Simulation summary

We ran DFT (r2SCAN) on C on O's site with added H near the interface of amorphous HfO2 on amorphous In3GaZn2O8 (6.4 Å into the amorphous In3GaZn2O8 from interface 2) (remark: one site in one model; includes a wider rearrangement of the stack; not checked against measurements) and found that its energy required to remove the H atom to a free neutral atom at fixed defect charge +4 is 0.88 eV.
When a V_N–H pair near the Si3N4/Al0.25Ga0.75N heterointerface on the polar faces (a-Si3N4/Al0.25Ga0.75N(000-1) N-face, interface 2, 1.4 Å into the a-Si3N4) is calculated with hybrid DFT (HSE06) (remark: one site in one model; not checked against measurements), the energy required to remove the H atom to a free neutral atom at fixed defect charge +1 is 0.80 eV, the energy required to remove the H atom to a free neutral atom at fixed defect charge 0 is 3.63 eV and the H binding energy E_b (free-atom reference, positive if bound, E_F at the Al0.25Ga0.75N CBM) is 2.32 eV.
When a Si dangling bond (backed by two Si and one Ge) with added H near the interface of nitrided SiO2 on Si0.75Ge0.25(110) strained to Si (at a depth of 1.0 Å in the Si0.75Ge0.25 from interface 2) is calculated with HISS (remark: one site in one model; a lower structure may be missing; the same calculation in HSE06 missed its lab check), the energy required to remove the H atom to a free neutral atom at fixed defect charge 0 is 3.49 eV, the binding energy (BE) relative to gas-phase atomic H (E_F − E_VBM = 0 in Si0.75Ge0.25, positive means bound) is 3.49 eV, the binding energy relative to an isolated H atom with the Fermi level at midgap of Si0.75Ge0.25 (positive = bound) is 3.49 eV and the H binding energy E_b (free-atom reference, positive if bound, E_F at the Si0.75Ge0.25 CBM) is 3.30 eV.
We ran HISS on near-interface C_O plus H in an a-HfO2/a-InGaZnO4 stack (3.1 Å into the a-InGaZnO4 from interface 1) (remark: one site in one model; includes a wider rearrangement of the stack; an unsure charge correction; the passivant doesn't stay bonded at the defect; its depth differs with its charge; not checked against measurements) and found that its energy required to remove the H atom to a free neutral atom at fixed defect charge +6 is -0.53 eV, its detachment energy of hydrogen as a free atom when the Fermi level lies at the valence band edge of amorphous InGaZnO4 is 6.55 eV, its binding energy of H relative to a free H atom (positive if bound), Fermi level at midgap of amorphous InGaZnO4 is 4.78 eV and its binding energy with respect to atomic H (positive = exothermic binding) at E_F = E_C of amorphous InGaZnO4 is 3.00 eV.
When S on Si's site with added H near the HfO2/SiO2/Si0.75Ge0.25(001) interface, with Si0.75Ge0.25 strained to Si (2.5 Å from interface 1 into the Si0.75Ge0.25, whose upper (001) face abuts SiO2) is calculated with HISS (remark: one site in one model; not checked against measurements), the energy required to remove the H atom to a free neutral atom at fixed defect charge 0 is 2.84 eV.
When an As vacancy with extra H near the In-terminated InAs(001)/Al2O3 interface (2.0 Å into the InAs from interface 1, its upper cation-terminated (001) face against Al2O3) is calculated with HISS (remark: one site in one model; includes a wider rearrangement of the stack; the passivant doesn't stay bonded at the defect; its depth differs with its charge; not checked against measurements), the energy required to remove the H atom to a free neutral atom at fixed defect charge -2 is 4.03 eV.
We ran HISS on a Si vacancy with added H near the interface of SiO2 on the polar faces of 4H-SiC (0.7 Å into the 4H-SiC from interface 1, the Si face, (0001), of 4H-SiC against SiO2) (remark: one site in one model; the defect moves or rebonds away from this site; includes a wider rearrangement of the stack; not checked against measurements) and found that its energy required to remove the H atom to a free neutral atom at fixed defect charge 0 is 3.78 eV and its E_bind(H) (isolated-atom reference, exothermic positive, E_F at midgap of 4H-SiC) is 2.92 eV.
When near-interface N_O plus H in an a-Al2O3/a-InGaZnO4 stack (6.5 Å into the a-InGaZnO4 from interface 1) is calculated with hybrid DFT (HSE06) (remark: one site in one model; includes a wider rearrangement of the stack; its depth differs with its charge; not checked against measurements), the energy required to remove the H atom to a free neutral atom at fixed defect charge +1 is 2.31 eV.
We ran HISS on an O dangling bond (backed by one Si) with added H near the interface of amorphous SiO2 on monolayer MoS2 (1.1 Å into the amorphous SiO2 from interface 1) (remark: one site in one model; includes a wider rearrangement of the stack; the defect moves or rebonds away from this site; a lower structure may be missing; the same calculation in HSE06 missed its lab check) and found that its binding energy (positive if bound) relative to a free H atom, Fermi level at the VBM of monolayer MoS2 is 5.27 eV.
We ran DFT (r2SCAN) on an O vacancy plus H close to the interface between orthorhombic-phase Hf0.5Zr0.5O2(100) and amorphous Al2O3 (0.7 Å into the a-Al2O3 from interface 1) (remark: one site in one model; a lower structure may be missing; not checked against measurements) and found that its binding energy (positive if bound) relative to a free H atom (Fermi level at mid-gap of orthorhombic Hf0.5Zr0.5O2) is 2.43 eV.
When an N dangling bond (backed by two Si) with added H near the interface of Si3N4 on the polar faces of GaN (a-Si3N4/GaN(000-1) N-face, interface 2, 2.5 Å into the a-Si3N4) is calculated with DFT (r2SCAN) (remark: one site in one model; a lower structure may be missing; not checked against measurements), the binding energy relative to an isolated H atom with the Fermi level at midgap of GaN (positive = bound) is 4.10 eV and the H binding energy E_b (free-atom reference, positive if bound, E_F at the GaN CBM) is 3.26 eV.
When phosphorus substituting for silicon with added hydrogen close to the interface between HfSiO4 and Si(001) (interface 1 (HfSiO4 on the upper Si(001) face), 3.2 Å into the Si) is calculated with HISS (remark: one site in one model; its depth differs with its charge; not checked against measurements), the energy required to remove the H atom to a free neutral atom at fixed defect charge +1 is 1.28 eV, the hydrogen binding energy referenced to the free atom for a Fermi level at the silicon valence band edge (positive when bound) is 2.73 eV and the energy gained on binding a free hydrogen atom when the Fermi level lies at silicon mid-gap is 2.02 eV.
We ran HISS on an O vacancy with added H near the interface of amorphous SiO2 on amorphous InGaZnO4 (model 2) (3.2 Å into the amorphous InGaZnO4 from interface 1) (remark: one site in one model; the defect moves or rebonds away from this site; includes a wider rearrangement of the stack; not checked against measurements) and found that its energy required to remove the H atom to a free neutral atom at fixed defect charge +1 is 4.05 eV.
We ran HISS on an O dangling bond (backed by one Si) with added H near the interface of SiO2 on Si(001) under 1.5% biaxial compression (5.4 Å into the amorphous SiO2 from interface 1) (remark: one site in one model; a lower structure may be missing; the same calculation in HSE06 missed its lab check) and found that its energy required to remove the H atom to a free neutral atom at fixed defect charge 0 is 5.48 eV and its hydrogen binding energy referenced to the free atom for a Fermi level at the silicon valence band edge (positive when bound) is 5.48 eV.
We ran hybrid DFT (HSE06) on an ordinary Ge–Ge bond with additional H in the vicinity of the interface of GeO2 with (001) germanium (model 2) (located in Ge, interface 1 at a distance of 0.0 Å) (remark: one site in one model; the passivant doesn't stay bonded at the defect; not checked against measurements) and found that its hydrogen binding energy referenced to the free atom for a Fermi level at the germanium valence band edge (positive when bound) is 2.63 eV, its energy gained on binding a free hydrogen atom when the Fermi level lies at germanium mid-gap is 2.30 eV and its E_bind (isolated H atom reference, E_F = E_CBM(Ge), > 0 if bound) is 1.97 eV.
We ran HISS on a Ga vacancy decorated with H near the interface of a SiO2 overlayer on the polar faces of GaN (3.3 Å deep in GaN, interface 1, Ga-face (0001) GaN/SiO2) (remark: one site in one model; the defect moves or rebonds away from this site; not checked against measurements) and found that its energy required to remove the H atom to a free neutral atom at fixed defect charge +3 is 3.82 eV and its energy required to remove the H atom to a free neutral atom at fixed defect charge +2 is 3.50 eV.